[r²SCAN+rVV10] O6Ti2V in C2/m: E_form = -3.11 eV/atom
[DFT (r2SCAN)] Ni6SiSn2 in P-62m: E_form = -0.23 eV/atom